When Ba$_{2}$TiPoO$_{6}$ in Fm$\bar{3}$m, No. 225 is calculated with the Wannier-Mott model (on r²SCAN's masses and permittivity), the Wannier-Mott exciton binding energy is 0.111 eV and the Wannier-Mott exciton radius is 10.9 Å.
When ScBe2H in P-6m2 is calculated with phonons alone in r²SCAN, at 300 K, the mean free path of conduction electrons at 300 K with the r2SCAN meta-GGA is 6.1 nm.
When γ′-GaSe in R$\bar{3}$m, No. 166 is calculated with r²SCAN+D4, the average in-plane electron effective mass is 0.15 m₀.
We ran r²SCAN+rVV10 on RbCaI$_{3}$ in R$\bar{3}$, No. 148 and found that its B$_{0}$ is 13 GPa.
We ran r2SCAN meta-GGA on Li2ZnH in R-3m and found that its magnetic moment per atom is 0.00 μB per atom.
When InGa2Se3 in C2/m is calculated with r²SCAN+rVV10, the theoretical E$_{P}$ at the smallest direct gap is 2.67 eV.
When RbVB$_{2}$O$_{6}$ in Pna2$_{1}$, No. 33 is calculated with r²SCAN, for one domain at 0 K, the abs(d$_{33}$) is 9.4 pC/N.
We ran r²SCAN+rVV10 on LiBaBiTe in Imm2, No. 44 and found that its formation energy per atom is -1.29 eV/atom.
We ran r2SCAN meta-GGA on L12 TaRh$_{3}$ in Pm$\bar{3}$m, No. 221 and found that its lowest principal value of ρ$_{e}$-ph at 300 K from the r2SCAN functional is 8.40 micro-ohm cm, its maximum-to-minimum directional resistivity ratio from the r²SCAN functional is 1, its Ziman resistivity ρ$_{e}$-ph at T = 77 K (r²SCAN) is 1.07 micro-ohm cm, its r2SCAN relative temperature coefficient of the electron-phonon resistivity, d(ln ρ)/dT, at 300 K is 0.37 % per K, its Drude mean free time of electrons at 300 K from the r2SCAN functional is 18.3 fs and its plasma energy ħω_p (r2SCAN) is 5.64 eV.
We ran r2SCAN meta-GGA on Ti$_{5}$Ru$_{6}$Sb$_{3}$ in R3m, No. 160 and found that its cell volume per atom is 16.8 Å3/atom.
We ran r2SCAN meta-GGA on KNbTeO$_{6}$ in Pnma, No. 62 and found that its formation energy per atom is -2.04 eV/atom.
We ran r²SCAN+rVV10 on LaRuCN in Pmmm, No. 47 and found that its cell volume per atom is 14.4 Å3/atom.